When Re substituting for Ti in MoSi2-type Ti2Pd (I4/mmm) (1 in 18) is calculated with DFT-PBEsol, the density of states within about 0.4 eV of the Fermi energy is 0.868 states/eV per atom.
We ran DFT-r2SCAN on a Ga atom occupying a Si lattice site (site 3 of 3) in orthorhombic Si4GeSn3 (Pmm2, orthorhombic) (1 in every 16 substituted) and found that its density of states within about 0.4 eV of the Fermi energy is 0.162 states/eV per atom.
We ran DFT-r2SCAN on a neutral Sn antisite on the Au site (next to 1 Au, 1 In and 6 Sn) in trigonal Au4In3Sn2Sb (P3m1, trigonal) (30-atom supercell) and found that its average outward breathing displacement of the defect's nearest neighbours is 0.140 Å and its largest displacement of a host atom is 0.211 Å.
We ran DFT-PBEsol on Y3AsS2 (Immm) (remark: without LO-TO splitting) and found that its highest Γ-point phonon frequency is 282 1/cm.
When an As atom occupying a Si lattice site (site 4 of 7) in orthorhombic SnSi7 (Pmm2, orthorhombic) (1 in every 28 substituted) is calculated with LAK (remark: doubtful: it includes the strain energy of another functional's geometry), the ΔE_sub is 0.67 eV.
We ran DFT-PBEsol on the (010) surface of orthorhombic ScNiP (Pnma, orthorhombic) (3.7 Å thick film) and found that its electron work function is 3.57 eV.
When the (110) surface of orthorhombic BaCa3Ge2 (Pmc21, orthorhombic) (8.6 Å thick film) is calculated with TM, the EA is 2.25 eV.
When the (100) surface of HfCo4As2 (P42/mnm) (3.5 Å film) is calculated with DFT-HSE06 (remark: doubtful: it includes the strain energy of another functional's geometry), the E_surf is 1.45 J/m^2.
When the (100) surface of tetragonal Cs2NiBr5 (I4mm, tetragonal) (18.8 Å thick film) is calculated with DFT-HSE06, the computed band gap is 0.97 eV.
When a Te atom occupying a Br lattice site (site 4 of 5) in triclinic Y6NiBr10 (P-1, triclinic) (1 in every 20 substituted) is calculated with r2SCAN+rVV10 (remark: doubtful: it includes the strain energy of another functional's geometry), the ΔE_sub is 1.76 eV.
We ran GAM on the (10-11) surface of trigonal SrMg2F6 (P-31m, trigonal) (13.6 Å thick film) and found that its computed band gap is 6.25 eV.
When a neutral Cu vacancy (site 2 of 3) in NiCu3 (C2/m) (32-atom cell) is calculated with DFT-r2SCAN (remark: doubtful: the average over energy may be far from the value at the Fermi level itself, and can even change the other way), the density of states within about 0.4 eV of the Fermi energy is 0.545 states/eV per atom.
When the (110) surface of orthorhombic La2CoPtGe4 (Amm2, orthorhombic) (7.6 Å thick film) is calculated with vdW-DF, the electron work function is 3.48 eV.
We ran vdW-DF3-opt1 on a neutral Zr vacancy in ZrTi3Ge2 (I4mm) (30-atom cell, from the pure elements) (remark: doubtful: it includes the strain energy of another functional's geometry) and found that its E_f is 3.99 eV.
When a neutral Zn vacancy defect in monoclinic La2PdZn (P21/m, monoclinic) (32-atom supercell) is calculated with DFT-r2SCAN, the average outward breathing displacement of the defect's nearest neighbours is 0.004 Å and the largest displacement of a host atom is 0.184 Å.
When the (100) surface of orthorhombic TiCoAl (Cmcm, orthorhombic) (7.7 Å thick film) is calculated with DFT-r2SCAN, the electron work function is 4.07 eV.
We ran r2SCAN+D3(BJ)-ATM on a S atom occupying a P lattice site in orthorhombic Ba2MgP2 (Ibam, orthorhombic) (1 in every 12 substituted) and found that its ΔE_sub is -1.09 eV.
We ran r2SCAN+SOC on Cd substituting for Ag in Sc2AgAl2 (P4/mbm) (1 in 6) (remark: doubtful: it includes the strain energy of another functional's geometry) and found that its ΔE_sub is -0.05 eV.
We ran DFT-HSE06 on a Zr atom occupying a Pd lattice site in 1T-PdTe2 (1 in every 9 substituted) (remark: doubtful: it includes the strain energy of another functional's geometry) and found that its ΔE_sub is -0.47 eV.
We ran DFT (LDA) on a Ti atom occupying an In lattice site (site 8 of 8) in monoclinic In8As5Sb3 (Pm, monoclinic) (1 in every 16 substituted) (remark: doubtful: the moment doesn't fit the electron count, so bands are partly filled on this k-mesh) and found that its net μ_spin per cell is 0.778 Bohr magnetons and its max. atomic spin moment ms is 0.814 Bohr magnetons.
We ran r2SCAN+D3(BJ)-ATM+SOC on monoclinic TeS2 (C2, monoclinic) and found that its volume per atom is 27.5 Å³ per atom.
We ran DFT-PBEsol on the (010) surface of Ge3O4 (Pbam) (12.5 Å film) and found that its valence band maximum below the vacuum level is 5.85 eV.
When a (101) film of EuAgSeF (approximately 11 Å thick, with S on the outermost Se sites) is calculated with DFT-HSE06, the valence band maximum below the vacuum level is 4.67 eV.
We ran HSE06+D3 on a sheet of Hf2ZrS4Se2 (C2) (3 layers) and found that its computed band gap is 1.64 eV.